Calculated properties

r2SCAN predicts that tetragonal UFe2As2 [I4/mmm] has a density of 9.59 g/cm³, an energy above competing phases of 64 meV/atom, a cohesive energy of 4.60 eV/atom and a states at Fermi level of 0.46 per eV per atom.
vdW-DF3-opt2 predicts that monoclinic GeO [P21/c] has a density of 4.59 g/cm³.